Computed values

Within HSE06//r2SCAN+rVV10, the removal of one surface atom as NH3(g) on GaN(10-10) carrying 8.1 × 10¹⁴ HCl cm⁻² on a termination of one NH2 per top Ga and one H per top N (0.99 nm² supercell) (remark: not checked against measurements; an upper bound) is found to have a removal energy (at the easiest site found, with any ligands taken from the surface) of 0.37 eV. Mg(Si)-Si(C) in 4H-SiC (P6_3mc, no. 186) (on the quasi-cubic site of C and the quasi-cubic site of Si, net spin 1 μB at charge -1 and 0 μB at charge -2) was studied in DD-r2SCAN (remark: the pair isn't bound at some charges; such values missed their lab check), where its relaxation energy (charge -1, from the geometry of charge -2) equals 0.34 eV, its Huang Rhys factor (charge -1, from the geometry of charge -2) equals 5.1, its effective phonon energy (charge -1, along the -1/-2 configuration coordinate) equals 57 meV, its relaxation energy (charge -2, from the geometry of charge -1) equals 0.34 eV, its Huang Rhys factor (charge -2, from the geometry of charge -1) equals 5.0 and its effective phonon energy (charge -2, along the -1/-2 configuration coordinate) equals 58 meV. Within HSE06 on r2SCAN geometries, an O atom (neighbours In at 2.11 Å (which has 4 O), In at 2.11 Å (5 O), In at 2.24 Å (5 O); 2.19 Å from the defect) at an O vacancy with one H 3.5 Å away (charge 0; as H on metal; the missing O was bonded to 2 In, 1 Ga and 1 Zn; the metals nearest to the vacant site are Zn at 1.9 Å, In at 1.9 Å, Zn at 2.7 Å, In at 2.7 Å and In at 3.5 Å) in amorphous In-Ga-Zn oxide (In:Ga:Zn = 4:1:1) (remark: a learned potential made the glass; it may ionize in a larger cell; this form is never the stable one in HSE06) is found to have a net s spin on the atom (in its PAW sphere) of 0.007 electrons and a net p spin on the atom (in its PAW sphere) of 0.097 electrons. The reaction C=C + HBr → C(Br)-CH of one molecule with one C=C bond in hydrogen-containing amorphous carbon (36 at.% H, cell formula C96H54) (at one 1.35 Å bond picked for a low transition state, with the attacked C bonded to 1 H and 2 C, and the double bond's other C to 1 H and 2 C at angles of 118° and 125° to the bond) was studied in PBE0-D3(BJ) on r2SCAN+rVV10 geometries (remark: the glass is a bond-switching model; the highest of 2 saddles), where its calculated gap of the cell at Γ (at the transition state) equals 1.99 eV. Within PBEsol ΔSCF on r2SCAN+rVV10 geometries, a surface Ti atom (bonded to 5 N, and to S of the adsorbate; level with the adsorbate-free surface's top heavy atom; one of 2 alike) beside the adsorbed product of the step H2S → SH* + H* (H2S dissociates at a bond to H) on clean (100) surface of TiN (adsorbed at an areal density of 0.86/nm²) (remark: its lab check passed, but had no case like this; its calibration, in a metal, may not carry over; the product may have lower forms) is found to have a core-level Ti 2p3/2 binding energy (from the Fermi level, calibrated to one measured line) of 454.99 eV. Within rev-vdW-DF2, the band of the antisymmetric N-H stretch of NH2 bonded to Hf (2 modes per cell) at the reacting site after the step N-H* + N-Hf(NH2)3* → (N)2Hf(NH2)2* + NH3 (earlier: HfCl4 binds at N-H and loses Cl as HCl, then NH3 replaces the grafted group's Cl with NH2, releasing HCl (three times)) on (NH2 + H)/AlN(10-10) at full coverage (one NH2 atop each surface Al, one H atop each surface N) (0.9 nm² surface cell) (remark: the product may have lower forms) is found to have a mean length of the stretching bonds of 1.023 Å. Mg(Al)-Mg(Al) in alpha-Al2O3 (R-3c, no. 167) (charge 0, spin 1, about Ci symmetry, nucleus: Mg with 6 O at 1.90 to 2.25 Å, part of the defect, 2.01 Å from the atom with the most spin, mean of 2 alike) was studied in PBEsol on HSE06 geometries (remark: the isotropic part lacks core polarization), where its isotropic ²⁵Mg hyperfine coupling a equals 1.68 MHz and its axial ²⁵Mg hyperfine coupling b (A∥ = a + 2b) equals 0.14 MHz. Within DFT (r2SCAN), ScN (Fm-3m, no. 225) (under [110] uniaxial tensile stress) (remark: past the first instability in r2SCAN) is found to have a distance between the Sc-N neighbours that the load stretches most (at 22.5% tensile strain) of 2.521 Å, a distance between the Sc-N neighbours that the load stretches most (at 25% tensile strain) of 2.555 Å, a distance between the Sc-N neighbours that the load stretches most (at 27.5% tensile strain) of 2.590 Å, a distance between the Sc-N neighbours that the load stretches most (at 30% tensile strain) of 2.626 Å, a distance between the Sc-N neighbours that the load stretches most (at 32.5% tensile strain) of 2.662 Å and a distance between the Sc-N neighbours that the load stretches most (at 35% tensile strain) of 2.698 Å. Within HSE06 on r2SCAN geometries, a Ga atom (neighbours O at 1.84, 1.88 and 1.91 Å; H at 1.54 Å; nearest metal Zn at 2.79 Å; 1.54 Å from the defect) at an O vacancy holding one H (charge -1; as H on metal; the missing O was bonded to 3 Ga; nearest metals Ga at 1.5 Å, Ga at 1.9 Å, Ga at 2.0 Å, Zn at 2.5 Å and Zn at 3.4 Å) in Ga-Zn-O in the amorphous phase (Ga:Zn at. ratio 1:2) (remark: such values missed their lab check; a learned potential made the glass; it may ionize in a larger cell; metals trap two of the electrons, and in HSE06 such forms are almost never as stable as charge +1) is found to have a quadrupole coupling C_Q of ⁷¹Ga of -29.0 MHz and a field-gradient asymmetry η of 0.20. An O atom (bonded to 2 Si at 1.60 to 1.68 Å with an angle of 124°; 3.2 Å from the defect's centre; 4.3 Å into the amorphous SiO2 from the interface) at a Si dangling bond (backed by two O and one Si) with added O (charge -1; 1.8 Å into the amorphous SiO2 from the interface) in a stack of SiO2 on Si(110) was studied in PBEsol ΔSCF on HSE06 geometries (remark: atoms' shifts narrowly missed their lab check; one small model of the interface), where its core-level O 1s binding-energy shift (relative to the same atom without the defect) equals -1.42 eV, its initial-state part of the O 1s shift (relative to the same atom without the defect) equals -1.32 eV and its final-state (screening) part of the O 1s shift (relative to the same atom without the defect) equals -0.10 eV. Within HISS, Al on Ga's site next to a vacancy of O in beta-Ga2O3 (C2/m) (on the Ga site with 6 O neighbours at a mean 2.00 Å and the O site with 4 Ga neighbours at a mean 2.01 Å, net spin 0 μB at charge +2 and 1 μB at charge +1, in a metastable form at charge +1) (remark: one charge is never the lowest (negative U); it has rearranged away from the named sites; the pair isn't bound at some charges; this method missed its lab check) is found to have a transition level above valence band (+2/+1) of 4.74 eV and a transition level below conduction band (+2/+1) of 0.66 eV. an unsupported (100) nanosheet of 6 cation layers taken from the Pbcn polymorph of GeO2 (isostructural with α-PbO2) (indexing cell 4.3 Å × 5.3 Å × 4.8 Å, H2O uptake of 1 per 25 Å² per side) was studied in one-shot HSE06 on r2SCAN+rVV10 orbitals and geometries (remark: not checked against measurements), where its energy relative to the bulk rutile (P42/mnm) phase and free H2O at 0 K equals 236.4 meV per cation and its energy of the crystal that it was cut from relative to the bulk rutile (P42/mnm) phase equals 115 meV per cation. Within DFT (r2SCAN), an O atom (bonded to 1 In and 2 Ga; 3.53 Å from the defect) at an O vacancy (charge +2; the missing O was bonded to 1 In and 2 Ga; nearest metals Ga at 2.1 Å, In at 2.1 Å, Ga at 2.6 Å, Ga at 3.0 Å and In at 3.5 Å) in amorphous phase of In-Ga-Zn-O with 1:4:1 cation stoichiometry (remark: such values missed their lab check; a learned potential made the glass) is found to have a quadrupole coupling C_Q of ¹⁷O of 5.33 MHz and a field-gradient asymmetry η of 0.64. The reaction Si-O-H* + LaCp3 → Si-O-La(C5H5)2* + CpH (next cycle's ligand exchange; following O-H* + SiCl4 → O-SiCl3* + HCl and then O-SiCl3* + H2O → O-SiCl2(OH)* + HCl and then O-SiCl2(OH)* + H2O → O-SiCl(OH)2* + HCl and then O-SiCl(OH)2* + H2O → O-Si(OH)3* + HCl; the grafted Si is bonded to one O of the surface) on α-cristobalite SiO2(101) slab with 4.9 single Si–OH groups per square nanometer of surface (cell area 1.63 nm²) was studied in RPBE//r2SCAN+rVV10 (remark: r2SCAN+rVV10 missed its lab check on barriers; the path ends above the lowest product, and the step's own rise may be far lower), where its overall barrier (largest rise from any state to a later one, desorption included) equals 0.69 eV. Within DFT (r2SCAN), wurtzite AlN alloyed with Ca and Hf at 8.33% and 8.33% of the cation sites, respectively ((0001)-oriented film at +1% biaxial strain, single Al40Ca4Hf4N48 special quasirandom structure, lowest unconstrained polarization-switching path found for 48 formula units) (remark: not checked against measurements) is found to have a switching barrier of 66.1 meV per formula unit. The reaction N-GaMe2* + NH3 + NH3 → N-GaMe(NH2)* + CH4 + NH3 (co-reactant's ligand exchange; following N-H* + GaMe3 → N-GaMe2* + CH4; the grafted Ga is bonded to one N and one NH2 of the surface) on (0001) surface of β-Si3N4 covered with NH2 (6.0 nm⁻²) and NH (6.0 nm⁻²) (cell area 1.50 nm²) was studied in RPBE//r2SCAN+rVV10 (remark: r2SCAN+rVV10 missed its lab check on barriers), where its activation barrier (from the adsorbed state) equals 1.40 eV, its transition-state energy (relative to the separated reactants) equals 1.20 eV and its reverse barrier (from the adsorbed products) equals 1.91 eV. A C atom (bonded to 3 H and C; one of 6 alike) of intact adsorbed SiH2(NHtBu)2 on TaN(100) (cubic, clean, distorted) (adsorbed at an areal density of 0.65/nm²) was studied in PBEsol ΔSCF on r2SCAN+rVV10 geometries (remark: not checked against measurements; the thin slab distorts; the surface is metastable, as it has a lower form; the slab is probably too thin, so it may be 0.4 eV off; the hole is probably overscreened in this small cell), where its core-level C 1s binding-energy shift (relative to C bonded to 3 H and C in gaseous SiH2(NHtBu)2, after adding the adsorbate-free surface's work function) equals -0.60 eV. Within rev-vdW-DF2, the band of the bend of OH bonded to two Hf (the higher in wavenumber of 2 such; 2 modes per cell) at the reacting site before the step O-H* + Si2Cl6 → O-Si(SiCl3)Cl2* + HCl (SiCl3 = trichlorosilyl) on hydroxylated m-HfO2(-111) surface (OH coverage: 2.3 nm⁻² terminal, 2.3 nm⁻² bridging) (1.3 nm² surface cell) (remark: such values missed their lab check in r2SCAN+rVV10) is found to have a harmonic wavenumber (intensity-weighted mean) of 1075 cm-1. Within r2SCAN molecular dynamics, the Ga primary knock-on atom (PKA) in GaP (F-43m, no. 216) (PKA bonded to 4 P, 144-atom supercell, 0 K, recoil along [-1 1 0.2], 43° from the direction to a bonded neighbor, impact parameter 0.5 Å relative to the Ga atom 3.8 Å ahead) (remark: not checked against measurements) is found to have an energy stored in the relaxed damage (after a recoil of 13.1 eV) of 6.43 eV and an energy stored in the relaxed damage (after a recoil of 14.3 eV) of 6.43 eV. Vacancy-mediated migration of W in Ti2AlC (P6_3/mmc, no. 194) (starting from an W_Al–V_Al pair, whose minimum-energy arrangement puts W on the Ti sublattice) was studied in optB86b-vdW on r2SCAN geometries (remark: not checked against measurements; the host rearranges differently round the pair and the lone vacancy), where its solute-vacancy binding energy (positive if they attract) equals 0.49 eV. Within binary-encounter-Bethe (BEB) theory on G0W0 levels//ωB97X-D3(BJ), gaseous Pd(PF3)2 (name: bis(trifluorophosphine)palladium) (remark: not checked against measurements) is found to have a peak total electron-impact ionization cross section of 18.4 Å² and an electron energy at the peak of the ionization cross section of 100 eV. Within harmonic transition-state theory on optB88-vdW//rev-vdW-DF2, the surface reaction MoN(PF3)2(ads) → MoN(PF3)(ads) + PF3(ads) on Mo/N-terminated β-Mo2N(001) (remark: the same calculation in rev-vdW-DF2 missed its lab check on barriers; a ligand is bound by another atom than usual; the barrier may be too low, as DFT didn't follow the whole path; an earlier saddle may be higher) is found to have a log10 of the backward rate constant in s⁻¹ (300 °C, per site at unit coverages) of 5.4. HCOOH adsorbed on bare hexagonal La2O3(0001) (coverage 0.83 per nm², reacted: split into CHO2 (on La) and H (on O), 1 O-H bond opened) was studied in RPBE-D3//r2SCAN+rVV10 (remark: other products may be lower), where its reactive adsorption energy from the gas (negative if exothermic) equals -1.43 eV. the V_O decorated with 2 H near the interface between SiO2 and the (11-20) face of 4H-SiC (0.6 angstroms inside the SiO2 (amorphous) from interface 1) was studied in DFT (r2SCAN) (remark: one site in one model; one charge is only metastable; the passivant doesn't stay bonded at the defect; the same calculation in HSE06 missed its lab check), where its transition level above valence band of 4H-SiC (0/-1) equals 3.69 eV and its transition level above valence band of 4H-SiC (0/-2) equals 3.33 eV.